Simulation summary

Calculations on ThPtSi(11-21) surface [P-6m2] with r²SCAN yield a γ_surf of 1.6 J/m2. Calculations on PbNd2Si2Se8 [C2/c] with r2SCAN+rVV10 yield an elastic shear modulus of 12 GPa and a modulus of elasticity of 34 GPa. With r²SCAN, we obtain for Sb10S3 [R-3m] a width of the hyperbolic energy window of 0.00 eV, a C* (CIE L*C*h) of 2, a CIE L* of 81, a redness (a*) of 1, a b* value of -2 and a solar absorptance of a flat surface of 44 %. With r²SCAN, we obtain for corundum-type Rh2O3 a formation energy from the elements of -0.9 eV/atom. In experiments on Rh2O3 (phase not stated), the formation enthalpy is -383 kJ/mol, or -0.7939 eV/atom (298 K). Calculations on MgFeGaO4 [P4122] with r2SCAN+U yield a mass density of 4.90 g cm⁻³ and a signed distance to the hull of all other phases (positive above) of 9 meV atom⁻¹. Calculations on NbMoTe4 [P-6m2] with r²SCAN yield a ΔR between polarizations at 633 nm of 4 points. With r2SCAN+rVV10, we obtain for anti-Ruddlesden-Popper Sr4P2O an average volume per atom of 26 Å3/atom. With r2SCAN+rVV10, we obtain for ordered CaTe0.25Se0.75 [R3m] an elastic shear modulus of 4 GPa and a modulus of elasticity of 11 GPa. Calculations on Pd5SnSe2(001) surface [I4/mmm] with r2SCAN+rVV10 yield a γ_surf of 0.3 J/m2. Calculations on GaAlO3 [Pna21] with HSE yield a formation energy from the elements of -2.5 eV/atom. With r²SCAN, we obtain for TaSiAs(001) surface [P4/nmm] an E_vac − EF of 5.2 eV. Calculations on TaSb3O7(10-1) surface [P1] with r2SCAN+rVV10 yield a γ_surf of 0.4 J/m2. With r2SCAN+rVV10, we obtain for Sc5In2Bi2 [Cmce] an average volume per atom of 25 Å3/atom. Calculations on ScP5O14 [Pnma] with Boltzmann equation in r2SCAN yield a fractional contribution of intermode tunnelling to κph at room temperature from the phonon Boltzmann equation in r2SCAN of 33.75 % and a mean relative phonon linewidth at room temperature (r2SCAN) of 2.7 %. With r²SCAN, we obtain for MgZnPtO4 [Imma] a B0 of 162 GPa. With linear response in r2SCAN, we obtain for Sc3Ti5N8 [R-3m] a λep of 0.54.